Calculated properties

Within DFT-LDA, Pb2TeSe4S2 in C2 is found to have a bulk modulus of 50 GPa.
Within DFT (PBEsol), Ti₄ZnInN₂ in P6̄m2 is found to have a bulk modulus of 149 GPa.
Within DFT (PBEsol), Ga2AlB3N2Sb4 in Cm is found to have a bulk modulus of 82 GPa.
Rb₂TaCl₆ in Fm3̄m was studied in DFT (PBEsol), where its bulk modulus equals 14 GPa.
TaHf₄VC₃ in P3m1 was studied in PET-OMat-S (machine-learned potential), where its bulk modulus equals 157 GPa.
Within DFT (PBEsol), BeAlGaTe₃Se in P1 is found to have a bulk modulus of 40 GPa.
AuAsCO in P21/m was studied in HSE06+D3(BJ), where its bulk modulus equals 13 GPa.
ordered Mg₀.₃₇₅Cd₀.₃₇₅Zn₀.₂₅O in P4mm was studied in MACE-MPA-0 (machine-learned potential), where its bulk modulus equals 136 GPa.
Within HSE06 hybrid DFT, BaCaOSe in P6₃mc is found to have a bulk modulus of 46 GPa.
CaPb₂WO₆ in C2/m was studied in HSEsol, where its bulk modulus equals 115 GPa.
Within DFT (PBEsol), ZrTa₃Cr₈ in P4̄m2 is found to have a bulk modulus of 244 GPa.
LaGeN₂F in Cmcm was studied in DFT (PBEsol), where its bulk modulus equals 55 GPa.
Within PET-MAD-S 1.6 (machine-learned potential), PbLaS₂F in P4/nmm (remark: doubtful: the cell is unstable against strain in DFT) is found to have a bulk modulus of 55 GPa.
Mg2Y2ZnAu3 in I4mm was studied in PET-MAD-S 1.6 (machine-learned potential), where its bulk modulus equals 70 GPa.
Ti₂AlSn in I4̄m2 was studied in HSE06 hybrid DFT, where its bulk modulus equals 123 GPa.
Zn₃SeTe₂ in Imm2 was studied in Stillinger-Weber (force field), where its bulk modulus equals 69 GPa.
Within SG4, ordered RbIBr₁.₅Cl₀.₅ in R3m is found to have a bulk modulus of 8 GPa.
Within DFT (PBEsol), NbRuFe₄ in F4̄3m is found to have a bulk modulus of 230 GPa.
Within DFT (PBEsol), WVCSi in Pmm2 is found to have a bulk modulus of 239 GPa.
Rh₃P₃ICl₅ in P31m was studied in MACE-MPA-0+D3(BJ) (machine-learned potential), where its bulk modulus equals 36 GPa.
Within DFT (PBEsol), Hf2TiSnC4 in P3m1 is found to have a bulk modulus of 151 GPa.
Within HSE06 hybrid DFT, Cr4Ga in I4/m is found to have a bulk modulus of 246 GPa.
Within PET-OMat-S (machine-learned potential), Ta2Zr3VN6 in P-6m2 is found to have a bulk modulus of 272 GPa.
Ca2SiSe4 in Ama2 was studied in DFT (PBEsol), where its bulk modulus equals 36 GPa.